Simulation summary

1. hafnium silicate (I41/amd, No. 141), hydrogen-on-oxygen substitution (HO), Δμ_i = 0 for all elements, relative to the elemental phases: DFT-HSE06 (remark: not checked against measurements) formation energy with Fermi level in mid gap 4.80 eV, most stable charge with Fermi level in mid gap 1 e, formation energy with Fermi level at valence band top (charge +1) 1.20 eV, formation energy with Fermi level at valence band top (charge -1) 12.35 eV